DFT results

underdense amorphous InGaZnO$_{4}$ of density 5.53 g/cm³, H atom (neighbours Ga at 1.55 Å (which has 3 O); nearest O at 2.73 and 2.74 Å) at an O vacancy holding one H (charge 0; as H on metal; the missing O was bonded to 2 In and 1 Ga; nearest metals Ga at 1.7 Å, In at 2.6 Å, Ga at 2.9 Å, Zn at 3.2 Å and Ga at 3.5 Å)
functional: LAK on r2SCAN geometries
remark: a learned potential made the glass; it may ionize in a larger cell; this form is never the stable one in HSE06
s-projected atomic spin population (PAW sphere): 0.004 electrons